First-principles data

AgCrF₆ (P1̄)
functional: r²SCAN+U
average phonon frequency of the Ag atoms: 139 cm-1
average phonon frequency of the Cr atoms: 365 cm-1
average phonon frequency of the F atoms: 308 cm-1

MgPt(BO3)2 (R-3), electrons
functional: HSE06+SOC
S at carrier concentration 1e+18 cm⁻³ and T = 600 K: -835 μV/K
S at carrier concentration 1e+19 cm⁻³ and T = 600 K: -636 μV/K
S at carrier concentration 1e+20 cm⁻³ and T = 600 K: -438 μV/K
S at carrier concentration 1e+21 cm⁻³ and T = 600 K: -239 μV/K